Calculations on Pd3Pt2NiSiGe2 in Pm with WC (remark: doubtful: it includes the strain energy of another functional's geometry) yield a mixing enthalpy with respect to Pm Pd3Pt2NiGe3 and Pm Pd3Pt2NiSi3 of 1.578 meV per atom.

Calculations on Pd3Pt2NiSi2Ge in Pm with DFT (LDA) (remark: doubtful: it includes the strain energy of another functional's geometry) yield a mixing enthalpy with respect to Pm Pd3Pt2NiGe3 and Pm Pd3Pt2NiSi3 of -12.50 meV per atom.